DFT results

Within optB88-vdW//r2SCAN+rVV10, the reaction [C4H9O3P]H* + HfCp2Me2 → [C4H9O3P]Hf(C5H5)2Me* + CH4 (HfCp2Me2 = bis(cyclopentadienyl)dimethylhafnium) at a full inhibitor layer of butylphosphonic acid (bound by BuPO3H2 + OH* → PC4H10O3* + H2O; 3.4 per nm²) on a-SiO2 (4.1 OH/nm²) (1.45 nm² supercell) (remark: not checked against measurements; one patch of a glass that a learned potential made; the slab has a lower form) is found to have a saddle-point energy relative to the isolated reactants of -0.40 eV, an energy barrier with respect to the adsorbed state of 0.70 eV, a reaction energy to the adsorbed products, relative to the separated reactants of -2.30 eV and a ΔE, separated reactants → separated products of -2.35 eV. Within ωB97M-V//ωB97X-D3(BJ), the reaction IrF2Cl2(g) + e⁻ → IrFCl2⁺(g) + F(g) + 2e⁻ (remark: not checked against measurements; a ground state's spin is unsure) is found to have an E_th (thermochemical, 0 K) of 13.19 eV. Within r2SCAN+rVV10, the removal of one surface atom as ZnCl2(g) on initially bare amorphous InGaZnO4, after replacing 6.0 O per nm² by 2 Cl each (1.16 nm² cell) (remark: not checked against measurements; a rebuilt layer, which a real surface needn't reach; an upper bound; one patch of a glass that a learned potential made) is found to have a lowest-energy removal cost among the sites examined, any ligands taken off the surface of 1.86 eV. B at the Σ5 (310)[001] symmetric tilt grain boundary in bcc Mo (interstitial, 1.27 solute atoms per nm²) was studied in DFT (r2SCAN), where its shortest B–Mo interatomic distance equals 2.26 Å, its Q_Bader of solute B equals -1.13 e and its solute-induced expansion normal to the boundary (relative to the clean boundary) equals 0.05 Å. gaseous S(O)H (name: hydridooxosulfur) was studied in ωB97X-D3(BJ), where its zero point energy (ZPE) equals 0.291 eV. Within rev-vdW-DF2, the reaction Rh(CH3)(CO)2* → Rh(CO)2* + CH3* on Al/Rh-terminated RhAl(110) (remark: this method puts whole depositions too far uphill) is found to have a reaction energy for separately adsorbed reactants and products of -0.38 eV. Within ωB97M-V/SMD//B3LYP-D4, the aqueous species SiF3–OSiF3 (starting species, no attack yet on the dash-marked bond) is found to have a Wiberg bond order between the central Si and the leaving O of 0.72, an intrinsic atomic orbital (IAO) charge on the Si center of 2.19 e, a q_IAO(leaving O) of -1.03 e, an E_HOMO of -14.073 eV and an ε_LUMO (orbital may be diffuse) of 0.413 eV. Within RPBE//rev-vdW-DF2, the reaction Me-amd* → CH3NC(CH2)NCH3* + H* on Si-terminated MnP-type RhSi(011) (axes b < a < c) (Me-amd: N,N'-dimethylacetamidinate) (remark: not checked against measurements) is found to have a reaction energy for separately adsorbed reactants and products of 1.05 eV. Within DD-r2SCAN, the O(i)–H(i) center in hexagonal La2O3 (space group #164) (lowest-energy configuration for each charge state) (remark: the same atoms are lower as another defect; the pair may not be bound; the supercell may bias an open shell's anisotropy; not checked against measurements) is found to have a biaxial strain coefficient of the formation energy ((001) plane, tensile strain positive) in charge state +2, Fermi energy at the valence-band maximum of -147 meV/%, a minimum ∂E_form/∂ε over orientations, uniaxial tension along [100] with lateral relaxation, charge state +2, Fermi level at E_v of -47 meV/% and a maximum strain derivative of the defect formation energy over orientations, uniaxial tension along [100], charge state +2, Fermi level at the VBM of -11 meV/%. Within hybrid DFT (HSE06), the point defect N(i) in InAs (remark: a lower state may be missing; spin-orbit coupling matters here, and is left out; this method missed its lab check) is found to have a transition level ε(+1/0) measured from the VBM of 0.27 eV and a transition level ε(+1/0) measured down from the CBM of 0.16 eV. a-In-Zn-O (In:Zn = 1:2) containing an O_i defect (charge 0, as a peroxide ion, with O bonded to Zn at 1.99 Å, In at 2.13 Å, Zn at 2.45 Å, and O bonded to Zn at 2.08 Å, In at 2.30 Å, In at 2.31 Å) was studied in DFT (r2SCAN) (remark: a learned potential made the glass), where its bond length d(O-O) equals 1.473 Å, its wavenumber of the highest harmonic normal mode of the defect in a frozen host equals 880 cm^-1 and its mean q_Bader of that O equals -0.71 e. Within DFT (PBEsol), a lone Rh ad-atom directly on TaC(100), with no layer in between (without surface reaction) (remark: the same calculation in r2SCAN+rVV10 missed its lab check) is found to have a single-atom adsorption strength relative to the gas-phase atom (higher = more strongly bound) of 5.60 eV. an O vacancy near the interface of amorphous Al2O3 on amorphous InGaZn4O7 (1.4 Å into the amorphous InGaZn4O7 from interface 2, at a site bonded to 2 In + 2 Zn, Fermi level at the VBM of amorphous InGaZn4O7, against O2 molecules) was studied in hybrid DFT (HSE06) (remark: one site in one model; not converged with the cell's size; a lower structure may be missing; not checked against measurements), where its ΔE_f, charge state +2 equals -0.75 eV. perovskite-type BaSnO3 ((001) film at +2% biaxial strain, space group Fmmm, pseudocubic axes a ≤ b) was studied in DFT (PBEsol) (remark: not checked against measurements; its symmetry isn't settled), where its lattice constant a equals 4.205 Å, its unit-cell edge length b equals 4.205 Å, its c equals 4.069 Å, its formula unit volume V_fu equals 71.94 Å^3 and its average bond angle at the anions bridging octahedra equals 173.2 deg. gaseous Sc(OMe) (name: methoxoscandium) was studied in B2GP-PLYP-D3(BJ)//ωB97X-D3(BJ) (remark: not checked against measurements; spin-contaminated; not a one-electron transition, so may not be a spectrum's first strong band), where its vertical IP equals 6.26 eV. Within RPBE//r2SCAN+rVV10, the etch step *OH + *OH → *O + H2O(g) (H2O forming from OH and a neighbouring OH; once the site has reacted with 2 HBr) on bare rutile TiO2(110) (1.15 nm² cell) (remark: not checked against measurements; a better way to the gas may need less; sensitive to the slab's thickness; the initial surface may have a lower form) is found to have an effective barrier including desorption, defined as the largest rise from any state to a later state of 1.18 eV. The point defect W(Ge) in zinc-blende GeSi (ordered structure, neutral charge state, 2 unpaired electrons) was studied in PBEsol (partly with r2SCAN force constants) + T-matrix and Boltzmann transport (remark: the same calculation in r2SCAN missed its lab check; leaves out scattering by the defect's spin or reorientation; from a small supercell, whose images affect the defect strongly; the real, disordered material conducts heat much less well), where its number density of defects degrading the 300 K lattice thermal conductivity by 10% equals 1.3e+18 per cm³ and its number density of defects degrading the 300 K lattice thermal conductivity by 50% equals 3.3e+19 per cm³. The reaction [C4H3S]* + Ru(tmm)(CO)3 → [C4H3S]Ru(tmm)(CO)2* + CO (Ru(tmm)(CO)3 = tricarbonyl(trimethylenemethane)ruthenium) at a full inhibitor layer of thiophene (bound by thiophene → C4H3S* + ½ H2; 3.9 per nm²), less one molecule per cell, on bare TiN(100) (1.78 nm² cell, gas at 10 Pa) was studied in transition-state theory on optB88-vdW//r2SCAN+rVV10 (remark: not checked against measurements; an unconfirmed saddle; with estimated vibrations), where its Arrhenius activation energy at 250 °C, relative to the adsorbed state equals 2.06 eV, its log10[k(250 °C)/s⁻¹] for the adsorbed precursor state reacting equals -6.7 and its log10 of the reactive sticking probability at 250 °C equals -11.8. a 5-atom Rh cluster on β-Si3N4(10-10) with 4.5 NH2 and 4.5 NH per nm² (most stable cluster geometry obtained, surface reaction not included) was studied in r2SCAN+rVV10 (remark: this method missed its lab check; an atom lies within the surface; may include a change of the surface itself), where its E_b = [n E_adatom/slab − E_cluster/slab − (n − 1) E_slab]/n equals 1.43 eV and its E_detach (one atom to an isolated adatom) equals 2.05 eV. antipolar Pbca Hf0.5Zr0.5O2 with a cation-site Ge fraction of 6.25% and an uncompensated O-site vacancy fraction of 1.56% (zero pressure, one Hf15Zr15Ge2O63 SQS) was studied in DFT-LDA (remark: not checked against measurements), where its shortest lattice parameter of the pseudocubic cell equals 4.964 Å, its length of the middle pseudocubic axis equals 5.020 Å and its length of the longest pseudocubic cell edge equals 5.182 Å. The reaction H(g) → H(surface) on initially clean diamond(100)-(2×1) with symmetric dimers after adsorption of 7.9 H atoms per nm² (1.01 nm² surface cell) was studied in rev-vdW-DF2//r2SCAN+rVV10 (remark: r2SCAN+rVV10 missed its lab check on metals; r2SCAN+rVV10's magnetism here may be an artefact), where its average ΔE of reaction over the coverage range from zero to the present coverage equals -4.37 eV. Within HSE06 on r2SCAN+rVV10 geometries, a freestanding (010)-oriented monoclinic ZrO2 (P21/c) thin film with a thickness of 7 cation layers (pristine surface) (remark: this method missed its lab check; the k-mesh can miss a band edge) is found to have an ionization energy from the bulk VBM averaged over both surfaces of 8.82 eV. interstitial O in a stack of amorphous SiO2 between TaN(001) electrodes with 4.0 more O per nm² (2.1 Å from the electrode's outer plane at interface 2, 8.0×10¹³ per cm²) was studied in DFT (r2SCAN) (remark: one site in one model), where its ΔN_Bader of the electrode due to the defect (positive for electrons gained) equals -0.80, its d(O–Ta), shortest bond of the O atom equals 1.71 Å and its Bader charge of the O atom equals -0.95 e. An N atom (in C8H26N4Zr; bonded to 2 C and Zr; one of 2 alike) of reacted Zr(NMe2)4 (turned into C8H26N4Zr (with H2 from the slab, on O)) on (0001) surface of 4H-SiC with every top-layer Si atom terminated by a single OH (surface coverage 1.02 nm⁻²) was studied in HSE06 ΔSCF on r2SCAN+rVV10 geometries (remark: not checked against measurements; an idealized termination; other products may be lower), where its N 1s core-electron binding energy shift (ΔCEBE) from N attached to 2 C and one Zr in gaseous Zr(N(CH3)2)4 equals -0.36 eV. Within r2SCAN+rVV10, layered hexagonal (held flat) GaN with Lu on 8.33% of the cation sites (clamped to the wurtzite phase's (0001) plane at +2% biaxial strain, one quasi-random Ga44Lu4N48 cell) is found to have an average Bader charge per Ga atom of 1.69 e, an average Bader charge per Lu atom of 1.96 e and an average Bader charge per N atom of -1.72 e. gaseous Ru(SiH3)(dmpd) (dmpd: 2,4-dimethylpentadienyl) was studied in ωB97X-D3(BJ), where its permanent dipole moment equals 5.06 D. An O atom (bonded to 2 In and 1 Zn; to 2 In, 1 Ga and 1 Zn without the defect; 2.89 Å from the defect) at interstitial H (charge -1; as H on metal; nearest metals Zn at 1.6 Å, In at 2.1 Å, Ga at 2.7 Å, Zn at 2.8 Å and In at 3.2 Å) in amorphous indium gallium zinc oxide with an atomic ratio of In:Ga:Zn = 2:1:1 was studied in DFT (r2SCAN) (remark: such values missed their lab check; a learned potential made the glass; usually not the lowest form at this charge), where its C_Q(¹⁷O) equals 2.59 MHz and its asymmetry η_Q of the quadrupole coupling tensor equals 0.40. Within DD-PBE0 on HSE06 geometries, the Vac(O)–F(O) center in monoclinic HfO2 (space group #14) (charge -2, spin 1/2, on the O site with 4 Hf at a mean 2.20 Å and the O site with 3 Hf at a mean 2.08 Å, about C1 symmetry, nucleus: Hf with 7 O at 2.06 to 2.23 Å, 3.95 Å from the atom with the most spin) (remark: hardly checked against measurements for such a metal; the orbital term is left out, and may be large; the isotropic part lacks core polarization) is found to have an isotropic hyperfine coupling constant of ¹⁷⁷Hf of 21.9 MHz and a dipolar ¹⁷⁷Hf hyperfine coupling constant T (A∥ = a_iso + 2T) of -0.80 MHz. Within r2SCAN-D4//ωB97X-D3(BJ), the product complex of the gas-phase ligand exchange Cu(iPr-amd) + Zn(C2H5)2 → Cu(C2H5) + Zn(iPr-amd)(C2H5) (singlet; iPr-amd: N,N'-diisopropylacetamidinate) (remark: not checked against measurements) is found to have a relative enthalpy at 298 K (vs. separated reactants) of -215.0 kJ/mol. β-Ga2O3 (C2/m) with W on 4.17% of the Ga sites (1.6×10²¹ cm⁻³) (periodic array of neutral dopants, site beside 6 O, at the undoped r2SCAN lattice, site symmetry m, no spin-orbit coupling) was studied in TASK on r2SCAN geometries (remark: not checked against measurements), where its mean energy of the minority-spin W d level in the conduction band (above the valence band edge) equals 7.26 eV, its bottom of the minority-spin W d level in the conduction band (above the valence band edge) equals 6.86 eV, its top of the minority-spin W d level in the conduction band (above the valence band edge) equals 7.64 eV, its minority-spin W d-level occupancy in the CB equals 0.0 % and its share on W of the minority-spin W d level in the conduction band equals 56 %. AlMe3 adsorbed on amorphous Al2O3 with 7.2 F per nm² (associative (non-dissociative) adsorption at 0.90 nm⁻²) was studied in HSE06-D3//r2SCAN+rVV10 (remark: not checked against measurements; partly dissociated, with a bond stretched by over 18%; one small patch, and a learned potential made the glass; counts from the monomer, though the vapour can be largely dimers; the surface is metastable, as it has a lower form; at best metastable, as a reacted form is lower in r2SCAN+rVV10; a bond of the surface opens), where its binding energy to the surface (negative if bound) equals -1.47 eV. Within r2SCAN-D4//ωB97X-D3(BJ), the reaction Ag(O2CH)(g) + e⁻ → Ag⁻(g) + O2CH(g) (remark: not checked against measurements) is found to have an E_th (thermochemical, 0 K) of 1.63 eV.